[HSE] Al2 Co1 Ru2(001) surface (I4/mmm), 21.1 Å thin film: vacuum work function = 3.3 eV
[r²SCAN+rVV10] Al1 Ru4 Ta3(11-20) surface (R-3m), 4.4 Å thin film: vacuum work function = 4.6 eV